Computed values

## Pt3SSe5, two-dimensional crystal
DFT (PBE) results
remark: doubtful
IP: 5.62 eV